## α-cristobalite SiO2(101) with 4.9 single silanols per nm², band of the bend of OH bonded to Si (mixed with the bend of OH bonded to Ru and Si; the higher in wavenumber of 2 such; one mode per cell) at the reacting site after the step O-Ru(C5H5)* + H2O → O-Ru(OH)* + CpH (earlier: RuCp2 binds at O-H and loses Cp as CpH), 1.6 nm² cell
DFT (PBEsol) results
remark: not checked against measurements; the product may have lower forms
infrared intensity (per cell, field normal to the surface): 85 km/mol